DFT results

bare Mo(110) slab, surface Mo atom (bonded to 10 Mo, and to C of the adsorbate; level with the adsorbate-free surface's top heavy atom) beside intact adsorbed Mo(C6H6)2, coverage 0.89 per nm²
functional: r²SCAN ΔSCF on r²SCAN+rVV10 geometries
remark: its lab check passed, but had no case like this; partly dissociated, with a bond stretched by over 18%; at best metastable, as a reacted form is lower
Fermi-referenced Mo 3d5/2 XPS binding energy calibrated to a single measured peak: 227.76 eV
Mo 3d5/2 CLS relative to the substrate component: -0.13 eV
initial-state contribution to the Mo 3d5/2 core-level shift relative to the substrate peak: -0.02 eV
final-state term of ΔE$_{B}$(Mo 3d5/2) relative to the substrate peak: -0.11 eV